Computed values

α-AlF3 (No. 167), arsenic dopant on a fluorine site; DD-RSH-CAM; closest arsenic–aluminum distance, charge state 0 2.37 angstrom; Δr(As) from the lattice site, q = 0 1.15 angstrom; closest arsenic–aluminum distance, charge state -1 2.28 angstrom; Δr(As) from the lattice site, q = -1 1.06 angstrom; closest arsenic–aluminum distance, charge state -2 2.25 angstrom; Δr(As) from the lattice site, q = -2 1.14 angstrom
α-Al2O3, arsenic dopant on an oxygen site; HSE; closest arsenic–aluminum distance, charge state 0 2.14 angstrom; Δr(As) from the lattice site, q = 0 0.21 angstrom; closest arsenic–aluminum distance, charge state -1 2.12 angstrom; Δr(As) from the lattice site, q = -1 0.16 angstrom